Calculations on a platinum dopant on an aluminum site in GaAl7N8 in Cm, No. 8 (an ordered alloy, on the 2a site with 4 N neighbours at a mean 1.90 Å) with r²SCAN with HSE06 band edges (remark: spin-orbit coupling matters here, and is left out; less sure for a partly filled d or f shell; the host's gap may be too narrow) yield a (-/2-) charge transition level above the VBM of 3.67 eV and a (-/2-) charge transition level below the CBM of 1.56 eV.
With r2SCAN, we obtain for ruthenium metal in P6_3/mmc, No. 194 (in biaxial tension in (10-10), equal strains in the plane, free along its normal) (remark: not checked against measurements; approximate; only a few wavevectors were tested) a soft-phonon-limited theoretical strength (true stress) of 29.7 GPa and an equibiaxial engineering strain at the onset of instability of 5.5 %.
With r²SCAN+rVV10, we obtain for the etch step (*O)3SiF + HF(g) → (*O)2SiF2 + *OH (HF breaking the Si-O back bond, with a neighbouring group of the surface as the proton's relay) on amorphous SiO2 with 1.4 free OH per nm² (at the Si that starts bonded to F at 1.58, O at 1.62, O at 1.64 and O at 1.66 Å, whose 1.62 Å bond breaks, 1.45 nm² cell) (remark: this method missed its lab check on barriers; one patch of a glass that a learned potential made; one site of one small amorphous model; the surface is metastable, as it has a lower form) a ΔE‡ relative to the adsorbed reactants of 1.55 eV, a ΔE‡ measured from the separated reactants of 1.10 eV and a backward barrier of 2.38 eV.
Calculations on the gas-phase reaction GaH2(iPr) → GaH2 + iPr with ωB97M(2)//PBE0-D3(BJ) (remark: not checked against measurements) yield a bond dissociation enthalpy, ΔH_298 of 283.6 kJ mol⁻¹.
Calculations on an interstitial copper atom in zinc-blende ZnS in F-43m, No. 216 (in the lowest form on its migration path) with HSE06 (remark: not checked against measurements) yield a diagonal component of the isotropic elastic dipole tensor, P11 = P22 = P33 (charge state +1, EF at VBM, positive for lattice expansion) of 5.7 eV.
With HISS, we obtain for a-In-Ga-O (In:Ga = 3:1) containing an H_i defect (180-atom sample no. 5, Fermi level at the conduction band minimum, against ½H2) (remark: a learned potential made the glass; not checked against measurements) a formation energy at the most stable site in charge state +1 of -0.95 eV, a formation energy at the energetically preferred site for net charge -1, taking only the hydride form for the -1 state of 0.67 eV and a defect formation energy at the lowest-energy site (q = -1, OH beside two trapped electrons) of -0.13 eV.
Calculations on a nitrogen dopant on an oxygen site in cubic scandia (charge -1, atom: Sc with 1 N at 2.07 Å and 5 O at 2.10 to 2.20 Å, 2.1 Å from the defect) with r²SCAN ΔSCF (remark: such values missed their lab check, which had only other elements) yield a Sc 2p BE shift referenced to the same crystallographic site in the pristine host of -1.01 eV, a Sc 2p core-level binding energy shift relative to the average over Sc sites in the perfect crystal of -1.03 eV, an initial-state contribution to the Sc 2p core-level shift relative to the same site in the perfect crystal of -0.77 eV and a final-state relaxation contribution to the Sc 2p BE shift from the perfect-lattice value at the same site of -0.24 eV.
With r2SCAN, we obtain for an O atom (bonded to 2 In and 1 Ga; 3.75 Å from the defect) at an O vacancy (charge 0; the missing O was bonded to 2 In and 1 Ga; nearest metals In at 1.9 Å, In at 2.0 Å, Ga at 2.9 Å, Zn at 3.9 Å and Zn at 4.0 Å) in amorphous InGaZnO4 with a low mass density of 5.53 g cm⁻³ (remark: such values missed their lab check; a learned potential made the glass) a ¹⁷O C_Q of 5.21 MHz and a quadrupolar asymmetry of 0.31.
With r²SCAN+rVV10, we obtain for the reaction H* + H* → H2(g) (recombinative desorption; both atoms leave one Si atom) with both atoms from the first of two neighbouring top atoms that aren't dimerised (SiH-H and SiH-H) on H-covered Ge(001)-2×1, with its top layer of Si (2.56 nm² cell) a zero-point energy correction to the reaction energy to the separated products of -0.15 eV.
Calculations on polar o-HfO2 (Pca2_1) with a cation sublattice that is 6.25% Mo and 3.12% vacant, the vacancies compensating the Mo (stress-free, one quasi-random Hf29Mo2O64 cell, single domain, axis 1 the long one and 3 along the polarization as counted from fluorite) with LDA (remark: not checked against measurements) yield a piezoelectric charge coefficient (d33) of -2.7 pm/V, a piezoelectric charge coefficient (d31) of -2.7 pm/V, a piezoelectric charge coefficient (d32) of -1.5 pm/V, a piezoelectric charge coefficient (d15) of -2.1 pm/V, a piezoelectric charge coefficient (d24) of 7.1 pm/V and a d33,f piezo coefficient of a clamped thin film (c-axis direction) of -4.07 pm/V.
With r2SCAN, we obtain for silicon at the coincidence-lattice interface of iridium (111) with the oxygen-terminated (0001) face of α-quartz SiO2 (one solute atom per 0.83 nm², matched at 13:4 surface cells, rotated by 13.9°, SiO2 strained by -0.4% and -0.4%) (remark: this method missed its lab check; an idealized interface, with no sites tried inside the SiO2; the partner has distorted; a lower, rearranged form isn't counted; the fracture surfaces are metastable; the bare oxygen-rich face may have a lower form) a Rice-Wang change in work of separation per solute atom, solute on the Ir fracture surface (negative if embrittling) of 2.22 eV and a work of separation with solute minus that without, per area (solute on the Ir side of the fracture) of 0.43 J m⁻².
Calculations on the reaction HF(g) → HF(surface, split or whole) on clean (10-10) surface of AlN following HF adsorption to a coverage of 2.2 molecules/nm² (0.93 nm² cell) with (RPA+rSE)@PBEsol//r²SCAN+rVV10 (remark: not checked against measurements) yield an average ΔE of reaction over the coverage range from zero to the present coverage of -3.78 eV.
With r2SCAN, we obtain for an O atom (bonded to 2 In and 1 Ga; 3.93 Å from the defect) at an O vacancy holding one H (charge -1; as H on metal; the missing O was bonded to 1 In and 2 Ga; nearest metals Ga at 1.5 Å, Ga at 1.7 Å, In at 2.7 Å, Zn at 3.1 Å and In at 3.5 Å) in amorphous indium gallium zinc oxide with an atomic ratio of In:Ga:Zn = 1:3:2 (remark: such values missed their lab check; a learned potential made the glass; metals trap two of the electrons, and in HSE06 such forms are almost never as stable as charge +1) a ¹⁷O C_Q of 5.56 MHz and a quadrupolar asymmetry of 0.39.
With r²SCAN+rVV10, we obtain for the reaction O-H* + HfCl4 → O-HfCl3* + HCl at a full inhibitor layer of butylphosphonic acid (bound by BuPO3H2 + OH* → PC4H10O3* + H2O; 4.5 per nm²), less one molecule per cell, on hydroxylated m-ZrO2(-111) surface (4.5 bridging OH/nm²) (1.33 nm² cell) (remark: not checked against measurements; from a constrained structure, not a true saddle; the reference layer relaxed to a lower form; the true top may be higher) a transition-state energy referenced to the reactants at infinite separation of 0.15 eV, a transition-state energy relative to the adsorbed state of 0.62 eV and a TS energy on the inhibited surface relative to that on the uninhibited surface, each at its best site of 2.51 eV.
Calculations on gaseous AlBr3(NHMe2) (name: tribromo(dimethylamine)aluminium) with binary-encounter-Bethe (BEB) theory on Hartree-Fock orbitals with an ωB97M-V threshold (remark: not checked against measurements) yield a Maxwellian-averaged ionization rate coefficient at an electron temperature of 2 eV of 5.8e-16 m³/s, a Maxwellian-averaged ionization rate coefficient at an electron temperature of 3 eV of 5e-15 m³/s, a Maxwellian-averaged ionization rate coefficient at an electron temperature of 5 eV of 3.2e-14 m³/s and a Maxwellian-averaged ionization rate coefficient at an electron temperature of 10 eV of 1.6e-13 m³/s.
With PBEsol on HSE06 geometries, we obtain for a Si dangling bond (backed by three O) (charge +1; 4.3 Å into the amorphous SiO2 from the interface; nearest its centre are Si at 0.0 Å, O at 1.6 Å and O at 1.6 Å) in a stack of SiO2-covered Si(001) (model #4) (remark: atoms' shifts narrowly missed their lab check; one small model of the interface) a defect-induced initial-state O 1s CLS of a single atom at 3.7 Å from the centre of the defect of 1.37 eV and a mean defect-induced chemical shift of the oxygen 1s binding energy (initial state, 2 atoms at 3.8 Å from the defect centre) of 0.59 eV.
Calculations on the decomposition of adsorbed SiCl3CH3 to adsorbed SiCl2CH3 and adsorbed Cl on silicon-terminated HfSi(210) (indexed with b < c < a) with rev-vdW-DF2 (remark: not checked against measurements) yield a reaction energy for separately adsorbed reactants and products of -1.87 eV.
With ωB97X-D3(BJ), we obtain for gaseous SnH2Me2⁻ (doublet, anion of: dihydridodimethyltin) (remark: the ion is at best metastable) a θ_max(C–Sn–H) of 165 ° and a H–Sn–H angle of 95 °.
Calculations on the Al(111)/wz-Al0.67Sc0.33N(0001)/Al(111) heterostructure under short-circuit conditions (16 cation planes thick, ordered alloy with zigzag chains of the rarer cation, fcc Al strained to fit the film, abrupt single-domain model) with PBEsol on r²SCAN+rVV10 geometries (remark: the same calculation in r2SCAN+rVV10 missed its lab check; an electrode reconstructed; includes any change in the interface's bonding) yield an electron barrier with polarization pointing away from the electrode minus that with it pointing toward the electrode of -0.17 eV.
With RPBE ΔSCF on r²SCAN+rVV10 geometries, we obtain for a surface Ir atom (bonded to 9 Ir, and to 2 C of the adsorbate; 0.2 Å above the adsorbate-free surface's top heavy atom) beside intact adsorbed CpH on pristine iridium (111) substrate (coverage 0.98 per nm²) (remark: its lab check passed, but had no case like this) an Ir 4f7/2 BE (vs. EF, one-point calibration to experiment) of 60.63 eV and an iridium 4f7/2 core-electron binding energy shift (ΔCEBE) from the same level in the substrate of -0.18 eV.
Calculations on the gas-phase dissociative electron attachment e⁻ + ZrCl3(OEt) → ZrCl3 + OEt⁻ with ωB97M-V//ωB97X-D3(BJ) (remark: not checked against measurements) yield a thermodynamic threshold energy at 0 K of 3.39 eV.
Calculations on a shorted capacitor of tetragonal (P4mm) BaTiO3 (001) between Rh(001) electrodes (16 cation planes thick, ending in TiO2 below and BaO above, fcc Rh strained to fit the film, abrupt single-domain model, polarized toward the top interface, reached by spontaneous reversal from the opposite polarity) with PBEsol on r²SCAN+rVV10 geometries (remark: not checked against measurements) yield an out-of-plane electric field Ez inside the film (negative if antiparallel to P) of 0.9 MV/cm.
With LC-ωPBE-D3(BJ)/SMD//B3LYP-D4, we obtain for the aqueous-phase conversion of H3PO4 and Ta(O)(OH)2(NHTa(O)(OH)2) to Ta(O)(OH)2(OP(O)(OH)2) and Ta(O)(OH)2(NH2) (undissociated molecules at 1 mol/L in pure water, no explicit solvent) (remark: checked against only a few measurements) a reaction Gibbs energy ΔrG at 25 °C of -52.7 kJ mol⁻¹.
Calculations on a free-standing (111) film of 5 cation layers cut from polar orthorhombic (Pca21) Hf0.5Zr0.5O2 (polar axis c, Hf and Zr in alternate planes, with 3 NH3 taken up on each face per 45 Å² cell) with r²SCAN on r²SCAN+rVV10 geometries (remark: not checked against measurements; includes the effect of the field from its faces' net charge) yield a slab energy in excess of the bulk crystal and free NH3 at 0 K, divided by the total area of both surfaces of 0.445 J m⁻², an E_form from bulk monoclinic P21/c and free molecular NH3 at 0 K of 180.8 meV per cation and an adsorption energy per NH3 relative to the bare film (negative if favorable) of -0.914 eV.